Sc₃Te₄ (#160) was studied in DFT-r2SCAN, where its second-highest principal plasma energy divided by the highest equals 1, its planar-surface αs equals 64 %, its −Re(ε)/Im(ε) at a wavelength of 1550 nm equals 0.00, its power reflection coefficient at 1550 nm equals 34 % and its variation of reflectance R with polarisation at 1550 nm equals 24 points.
Within DFT-r2SCAN, CsNb₄O₆ (#123) is found to have a second-highest principal plasma energy divided by the highest of 0.97, a planar-surface αs of 59 %, a visible light transmission (VLT) at 10 nm film thickness of 38 %, a −Re(ε)/Im(ε) at a wavelength of 633 nm of 0.00, a power reflection coefficient at 633 nm of 42 % and a variation of reflectance R with polarisation at 633 nm of 6 points.
Within DFT-r2SCAN, full-Heusler Rh₂MnPb is found to have a second-highest principal plasma energy divided by the highest of 1, a planar-surface αs of 48 %, a visible light transmission (VLT) at 10 nm film thickness of 30 %, a −Re(ε)/Im(ε) at a wavelength of 633 nm of 0.00, a power reflection coefficient at 633 nm of 49 % and a variation of reflectance R with polarisation at 633 nm of 0 points.
Within DFT-r2SCAN, HfTa₃Ga₂ (#42) is found to have a second-highest principal plasma energy divided by the highest of 0.58, a planar-surface αs of 45 %, a visible light transmission (VLT) at 10 nm film thickness of 22 %, a −Re(ε)/Im(ε) at a wavelength of 633 nm of 0.00, a power reflection coefficient at 633 nm of 52 % and a variation of reflectance R with polarisation at 633 nm of 4 points.
ScGe₂ (#63) was studied in DFT-r2SCAN, where its second-highest principal plasma energy divided by the highest equals 0.86, its planar-surface αs equals 37 %, its visible light transmission (VLT) at 10 nm film thickness equals 26 %, its −Re(ε)/Im(ε) at a wavelength of 633 nm equals 0.24, its power reflection coefficient at 633 nm equals 58 % and its variation of reflectance R with polarisation at 633 nm equals 11 points.
Within DFT-r2SCAN, La2ZnBi4 (P-4m2) is found to have a second-highest principal plasma energy divided by the highest of 1, a planar-surface αs of 47 %, a visible light transmission (VLT) at 200 nm film thickness of 0.00 %, a −Re(ε)/Im(ε) at a wavelength of 555 nm of 0.00, a power reflection coefficient at 555 nm of 47 % and a variation of reflectance R with polarisation at 555 nm of 5 points.
Within DFT-r2SCAN, MoFeSi (#62) is found to have a second-highest principal plasma energy divided by the highest of 0.72, a planar-surface αs of 43 %, a visible light transmission (VLT) at 200 nm film thickness of 0.00 %, a −Re(ε)/Im(ε) at a wavelength of 555 nm of 0.00, a power reflection coefficient at 555 nm of 53 % and a variation of reflectance R with polarisation at 555 nm of 3 points.
Within r2SCAN+rVV10, VTe₅ (#63) (remark: only rough, in a semimetal) is found to have a second-highest principal plasma energy divided by the highest of 0.96.